CoRuNi₃Si₁₀ [Imm2, #44] / SCAN (remark: doubtful: it includes the strain energy of another functional's geometry) / energy of mixing from Co2Ni3Si10 and Ru2Ni3Si10 in the Immm structure: -1.290 meV/atom